DFT results

* MnSe2 (Pa-3): r²SCAN density of electronic states g(E) within roughly 0.4 eV on either side of the Fermi level 0.576 states/eV per atom, spin polarisation near the Fermi level -12.46 %, maximum spin magnetic moment on a single atom 3.122 μB; vs experiment: MnSe2 (cubic, Pa-3): ordered moment 5 μB (for Mn, 4.2 K)